Within a learned potential, on slabs that it relaxed and DFT didn't, NaTbMgZr2B5 [P-3m1, no. 164] is found to have a mean surface energy γ of the equilibrium morphology (slabs relaxed by ML force field, not by DFT) of 0.83 J m⁻², a Wulff area fraction of the main facet family from slabs relaxed with a machine-learning potential but not with DFT of 74 %, an equilibrium crystal shape (ECS) flatness (slabs relaxed by ML potential, not DFT) of 5.08, an elongation of the equilibrium crystal shape from slabs relaxed with a machine-learned potential rather than DFT of 1 and a Wulff shape sphericity (MLIP-relaxed slabs, no DFT relaxation) of 0.61. CsSe4S5 [P-1, no. 2] was studied in PBEsol, where its enthalpy of formation equals -0.18 eV per atom. K3SbH2 [P4mm, no. 99] was studied in r²SCAN+rVV10, where its total magnetic moment per atom equals 0.00 μB per atom. Within HSE06, Ca4ScGa3O10 [P21/c, no. 14] is found to have a total magnetic moment per atom of 0.00 μB per atom. BiPt2Te3 [P-3m1, no. 164] was studied in r2SCAN, where its shear modulus μ equals 26 GPa and its elastic modulus equals 68 GPa. the Li2Ga2TiGeO8 (110) surface [P2221, no. 17] was studied in r2SCAN, where its E_surf equals 1.05 J m⁻². the monoclinic RhBi2 (100) surface (slab: large) was studied in the study of adsorption in BEEF-vdW (on RPBE's structures), where its Bayesian error estimate for the OH adsorption energy (BEEF-vdW) equals 0.14 eV, its Bayesian error estimate for the OOH adsorption energy (BEEF-vdW) equals 0.26 eV and its BEEF-vdW ensemble standard deviation of E_ads(OH) − E_ads(OOH) equals 0.17 eV. ordered LiIn0.5Ga0.5SiTeSe3 [P1, no. 1] was studied in r²SCAN+rVV10, where its average volume per atom equals 27.0 A^3/atom. Within r²SCAN+rVV10, HfNF [P4/mmm] is found to have a shear modulus μ of 116 GPa and an elastic modulus of 295 GPa. Within r2SCAN, the sodium zinc orthosilicate (010) surface [Pc, no. 7] is found to have an E_surf of 0.69 J m⁻². Ge3SiO [P3] was studied in r2SCAN, where its shear modulus μ equals 52 GPa and its elastic modulus equals 124 GPa. thortveitite-type YDS was studied in r2SCAN, where its calculated density equals 4.01 g/cm3, its decomposition energy (negative if stable) equals -23 meV/atom and its E_coh equals 6.91 eV per atom. Experimentally, Y2Si2O7 (C2/m) has a density of 4.02 g/cm³ (β, theoretical (X-ray) density).